DFT results

## Al4SnS4 (Pa-3)
DFT-r2SCAN results
computed minimum vertical gap between the valence and conduction bands: 2.93 eV
computed band gap in the presence of spin-orbit coupling: 2.83 eV

## Mg2Rh3Al2 (R-3m)
DFT-r2SCAN results
mean atomic volume: 15.8 Å³ per atom